## amorphous phase of In-Ga-Zn-O with 1:3:2 cation stoichiometry, O atom (bonded to 2 Ga and 1 Zn; 3.87 Å from the defect) at an O vacancy holding two H (charge +2; as one H on metal and a hydroxyl; the missing O was bonded to 2 Ga and 1 Zn; nearest metals Ga at 1.9 Å, Ga at 2.0 Å, Zn at 2.9 Å, Ga at 3.3 Å and Ga at 3.3 Å)
HSE06 on r2SCAN geometries results
remark: such values missed their lab check; a learned potential made the glass
C_Q(¹⁷O): 4.22 MHz

## low-density non-crystalline InGaZnO4 (mass density 5.24 g/cm³), O atom (bonded to 1 In and 2 Ga; 2.97 Å from the defect) at an O vacancy holding two H (charge 0; as two H on metals; the missing O was bonded to 2 Ga and 1 Zn; nearest metals Ga at 1.9 Å, Zn at 2.1 Å, Ga at 2.2 Å, In at 3.4 Å and Ga at 3.7 Å)
r²SCAN results
remark: such values missed their lab check; a learned potential made the glass
C_Q(¹⁷O): 3.10 MHz
asymmetry parameter η of the electric field gradient tensor: 0.37

## amorphous phase of In-Ga-Zn-O with 2:2:1 cation stoichiometry, O atom (bonded to 2 In and 1 Ga; 3.29 Å from the defect) at interstitial H (charge -1; as a hydroxyl; nearest metals Ga at 2.3 Å, In at 2.4 Å, In at 2.4 Å, Zn at 2.5 Å and Ga at 2.5 Å)
r²SCAN results
remark: such values missed their lab check; a learned potential made the glass; it may ionize in a larger cell; metals trap two of the electrons, and in HSE06 such forms are almost never as stable as charge +1
C_Q(¹⁷O): 5.98 MHz
asymmetry parameter η of the electric field gradient tensor: 0.16

## amorphous phase of In-Ga-Zn-O with 2:1:1 cation stoichiometry, O atom (bonded to 1 In, 1 Ga and 1 Zn at 1.87 to 2.10 Å), defect-free, melt-quenched sample 2
r2SCAN with semicore states results
remark: such values missed their lab check; a learned potential made the glass
C_Q(¹⁷O): 4.67 MHz

## amorphous phase of In-Ga-Zn-O with 4:1:1 cation stoichiometry, O atom (bonded to 4 In; 2.59 Å from the defect) at an O vacancy holding two H (charge 0; as two H on metals; the missing O was bonded to 3 In and 1 Ga; nearest metals In at 2.2 Å, In at 2.2 Å, In at 2.2 Å, Ga at 2.3 Å and In at 3.1 Å)
HSE06 on r2SCAN geometries results
remark: such values missed their lab check; a learned potential made the glass
C_Q(¹⁷O): 3.11 MHz

## amorphous In-Ga-Zn oxide (In:Ga:Zn = 1:3:6), O atom (bonded to 2 Ga and 1 Zn; 3.49 Å from the defect) at an O vacancy holding two H (charge +2; as one H on metal and a hydroxyl; the missing O was bonded to 1 In, 1 Ga and 1 Zn; nearest metals Ga at 2.1 Å, Zn at 2.5 Å, In at 2.7 Å, Zn at 3.3 Å and Ga at 3.5 Å)
LAK on r2SCAN geometries results
remark: such values missed their lab check; a learned potential made the glass
C_Q(¹⁷O): 5.02 MHz

## amorphous phase of In-Ga-Zn-O with 5:1:3 cation stoichiometry, O atom (bonded to 1 In, 1 Ga and 1 Zn; 2.48 Å from the defect) at interstitial H (charge -1; as H on metal; nearest metals In at 1.9 Å, In at 2.1 Å, Ga at 2.2 Å, Zn at 3.0 Å and Zn at 3.1 Å)
r²SCAN results
remark: such values missed their lab check; a learned potential made the glass; usually not the lowest form at this charge
C_Q(¹⁷O): 4.28 MHz
asymmetry parameter η of the electric field gradient tensor: 0.61

## In-Zn-O in the amorphous phase (In:Zn at. ratio 1:2), O atom (bonded to 1 In and 3 Zn at 1.89 to 2.20 Å), defect-free, melt-quenched sample 2
r²SCAN results
remark: such values missed their lab check; a learned potential made the glass
C_Q(¹⁷O): -2.21 MHz
asymmetry parameter η of the electric field gradient tensor: 0.55

## amorphous Ga2O3, O atom (bonded to 3 Ga; 3.68 Å from the defect) at an O vacancy holding one H (charge +1; as H on metal; the missing O was bonded to 3 Ga; nearest metals Ga at 1.8 Å, Ga at 1.9 Å, Ga at 2.4 Å, Ga at 3.3 Å and Ga at 3.6 Å)
LAK on r2SCAN geometries results
remark: such values missed their lab check; a learned potential made the glass
C_Q(¹⁷O): 6.73 MHz

## amorphous phase of In-Ga-Zn-O with 2:3:1 cation stoichiometry, O atom (bonded to 1 In and 2 Ga; 3.45 Å from the defect) at an O vacancy (charge +2; the missing O was bonded to 1 In, 1 Ga and 1 Zn; nearest metals In at 2.8 Å, Zn at 2.9 Å, Ga at 3.1 Å, In at 3.3 Å and Ga at 3.5 Å)
HSE06 on r2SCAN geometries results
remark: such values missed their lab check; a learned potential made the glass; includes a lasting rearrangement of the glass
C_Q(¹⁷O): 5.96 MHz

## amorphous phase of In-Ga-Zn-O with 1:1:2 cation stoichiometry, O atom (bonded to 1 In and 2 Zn; 3.58 Å from the defect) at interstitial H (charge -1; as H on metal; nearest metals Ga at 1.6 Å, Zn at 1.9 Å, Zn at 2.3 Å, In at 3.0 Å and Zn at 3.2 Å)
HSE06 on r2SCAN geometries results
remark: such values missed their lab check; a learned potential made the glass; usually not the lowest form at this charge; includes a lasting rearrangement of the glass
C_Q(¹⁷O): 3.76 MHz

## amorphous In-Zn oxide (In:Zn = 5:1), O atom (bonded to 3 In; 2.26 Å from the defect) at interstitial H (charge -1; as a hydroxyl; nearest metals In at 2.4 Å, In at 2.7 Å, In at 2.7 Å, In at 2.7 Å and In at 2.8 Å)
LAK on r2SCAN geometries results
remark: such values missed their lab check; a learned potential made the glass; it may ionize in a larger cell; metals trap two of the electrons, and in HSE06 such forms are almost never as stable as charge +1; the sign means little, as η is near 1
C_Q(¹⁷O): -2.52 MHz

## amorphous phase of In-Ga-Zn-O with 3:1:2 cation stoichiometry, O atom (bonded to 3 In and 1 Ga; 2.81 Å from the defect) at interstitial H (charge -1; as H on metal; nearest metals Zn at 1.6 Å, Zn at 1.7 Å, Ga at 3.1 Å, In at 3.3 Å and In at 3.3 Å)
LAK on r2SCAN geometries results
remark: such values missed their lab check; a learned potential made the glass; usually not the lowest form at this charge
C_Q(¹⁷O): 3.64 MHz

## amorphous In-Ga oxide (In:Ga = 3:1), O atom (bonded to 2 In and 1 Ga; 3.98 Å from the defect) at an O vacancy (charge 0; the missing O was bonded to 1 In and 2 Ga; nearest metals Ga at 2.0 Å, In at 2.0 Å, Ga at 2.7 Å, Ga at 3.2 Å and In at 3.5 Å)
r²SCAN results
remark: such values missed their lab check; a learned potential made the glass
C_Q(¹⁷O): -4.54 MHz
asymmetry parameter η of the electric field gradient tensor: 0.85

## In-Ga-O in the amorphous phase (In:Ga at. ratio 1:5), O atom (bonded to 3 Ga; 3.99 Å from the defect) at an O vacancy (charge 0; the missing O was bonded to 3 Ga; nearest metals Ga at 1.5 Å, Ga at 1.6 Å, Ga at 2.2 Å, Ga at 3.5 Å and Ga at 3.9 Å)
r²SCAN results
remark: such values missed their lab check; a learned potential made the glass
C_Q(¹⁷O): 5.01 MHz
asymmetry parameter η of the electric field gradient tensor: 0.31

## amorphous phase of In-Ga-Zn-O with 1:4:1 cation stoichiometry, O atom (bonded to 3 Ga; 2.69 Å from the defect) at an O vacancy (charge 0; the missing O was bonded to 3 Ga; nearest metals Ga at 1.4 Å, Ga at 1.6 Å, Ga at 2.1 Å, Ga at 2.8 Å and Ga at 3.4 Å)
HSE06 on r2SCAN geometries results
remark: such values missed their lab check; a learned potential made the glass
C_Q(¹⁷O): 6.72 MHz

## amorphous In-Ga-Zn oxide (In:Ga:Zn = 4:2:3), O atom (bonded to 2 In and 1 Zn; 2.77 Å from the defect) at an O vacancy holding one H (charge -1; as H on metal; the missing O was bonded to 2 In and 2 Zn; nearest metals Zn at 1.8 Å, Zn at 1.9 Å, In at 2.1 Å, In at 2.5 Å and Zn at 3.6 Å)
LAK on r2SCAN geometries results
remark: such values missed their lab check; a learned potential made the glass; it may ionize in a larger cell; metals trap two of the electrons, and in HSE06 such forms are almost never as stable as charge +1; the sign means little, as η is near 1
C_Q(¹⁷O): -5.22 MHz

## amorphous phase of In-Ga-Zn-O with 3:1:1 cation stoichiometry, O atom (bonded to 3 In and 1 Zn; 3.44 Å from the defect) at interstitial H (charge -1; as H on metal; nearest metals In at 1.7 Å, In at 2.1 Å, In at 3.1 Å, In at 3.5 Å and Ga at 4.0 Å)
LAK on r2SCAN geometries results
remark: such values missed their lab check; a learned potential made the glass; usually not the lowest form at this charge; includes a lasting rearrangement of the glass
C_Q(¹⁷O): 1.77 MHz

## amorphous phase of In-Ga-Zn-O with 2:1:3 cation stoichiometry, O atom (bonded to 1 Ga and 2 Zn at 1.84 to 2.09 Å), defect-free, melt-quenched sample 2
LAK on r2SCAN geometries results
remark: such values missed their lab check; a learned potential made the glass
C_Q(¹⁷O): -3.31 MHz

## amorphous In2O3, O atom (bonded to 4 In; 2.89 Å from the defect) at an O vacancy holding one H (charge +1; as H on metal; the missing O was bonded to 3 In; nearest metals In at 2.2 Å, In at 2.2 Å, In at 2.3 Å, In at 3.8 Å and In at 3.8 Å)
r²SCAN results
remark: such values missed their lab check; a learned potential made the glass
C_Q(¹⁷O): 1.61 MHz
asymmetry parameter η of the electric field gradient tensor: 0.86

## In-Zn-O in the amorphous phase (In:Zn at. ratio 1:3), O atom (bonded to 1 In and 3 Zn at 1.88 to 2.21 Å), defect-free, melt-quenched sample 3
LAK on r2SCAN geometries results
remark: such values missed their lab check; a learned potential made the glass
C_Q(¹⁷O): -2.74 MHz

## Ga-Zn-O in the amorphous phase (Ga:Zn at. ratio 5:1), O atom (bonded to 2 Ga and 1 Zn at 1.84 to 2.01 Å), defect-free, melt-quenched sample 2
r2SCAN with semicore states results
remark: such values missed their lab check; a learned potential made the glass
C_Q(¹⁷O): 5.68 MHz

## amorphous In-Ga-Zn oxide (In:Ga:Zn = 10:1:1), O atom (bonded to 4 In; 2.85 Å from the defect) at an O vacancy (charge +2; the missing O was bonded to 2 In and 1 Zn; nearest metals In at 2.1 Å, Zn at 2.2 Å, In at 2.6 Å, In at 3.3 Å and In at 3.4 Å)
LAK on r2SCAN geometries results
remark: such values missed their lab check; a learned potential made the glass; the sign means little, as η is near 1
C_Q(¹⁷O): -1.09 MHz

## In-Ga-O in the amorphous phase (In:Ga at. ratio 1:2), O atom (bonded to 1 In and 2 Ga; 2.88 Å from the defect) at interstitial H (charge -1; as H on metal; nearest metals In at 1.8 Å, Ga at 2.1 Å, Ga at 3.1 Å, Ga at 3.4 Å and Ga at 3.7 Å)
HSE06 on r2SCAN geometries results
remark: such values missed their lab check; a learned potential made the glass; usually not the lowest form at this charge
C_Q(¹⁷O): 5.67 MHz

## amorphous phase of In-Ga-Zn-O with 5:1:6 cation stoichiometry, O atom (bonded to 2 In, 1 Ga and 1 Zn; to 1 In, 1 Ga and 1 Zn without the defect; 2.81 Å from the defect) at an O vacancy (charge 0; the missing O was bonded to 1 In, 1 Ga and 1 Zn; nearest metals Ga at 1.5 Å, Zn at 1.7 Å, In at 2.4 Å, Zn at 3.2 Å and In at 3.7 Å)
LAK on r2SCAN geometries results
remark: such values missed their lab check; a learned potential made the glass
C_Q(¹⁷O): -3.26 MHz